RuFe₂Pt (space group P4/mmm)
functional: PET-OMat-S (machine-learned potential)
heat of formation: 0.01 eV/atom

BiVSe₄ (space group P6̄m2), (0001) in-plane biaxial strain of +1.5%
functional: LAK
electronic density of states near the Fermi level (within about 0.2 eV): 0.504 states/eV per atom
near-EF spin polarization: 21.91 %
largest atomic spin magnetic moment: 1.353 μB

Cs2Sn2Cl3Br3 (space group Pmm2), +2.4% biaxial strain in the (001) plane, other dimensions held
functional: MS2
average electron effective mass: 0.25 mₑ

ordered KGeP₀.₅Sb₀.₅ (space group P3m1)
functional: DFT-PBE
heat of formation: -0.25 eV/atom